DFT results

r2SCAN+rVV10 run on GeI2 (R-3m), sheet, 1 layer finished: ionization energy = 6.02 eV
DFT-r2SCAN run on AgBi2O3F (P21/m), (010) surface, 5.3 Å film finished: ionization energy = 5.29 eV